{"formula": "ordered CuGaSe₁.₅S₀.₅", "sg": "C2, no. 5", "case": "at 4 GPa", "xc": "LDA", "volume [Å³/atom]": 19.4}
{"formula": "Ge₄Sn₂SeTe₅", "sg": "P3m1, no. 156", "xc": "r2SCAN", "energy of formation [eV/atom]": -0.12}